At the GGA-PBEsol level, Ga2Al2N3P (Pm) shows a theoretical density of 4.282 g/cm³, an avg. NN distance r$_{NN}$ of 1.969 Å, a length of lattice vector a of 5.396 Å, a lattice constant b of 3.310 Å, a unit-cell edge length c of 5.785 Å and a conventional-cell β of 90.06 degrees.